Computed values

a single Co adatom on Cu(110) was studied in r²SCAN+rVV10, where its distance to the nearest Cu atom (at the easiest hop's saddle) equals 2.34 Å, its height above the clean surface's outermost atom (at the easiest hop's saddle) equals 0.86 Å, its Bader charge (at the easiest hop's saddle) equals 0.16 e and its magnitude of its Hirshfeld spin moment (at the easiest hop's saddle) equals 2.07 μB.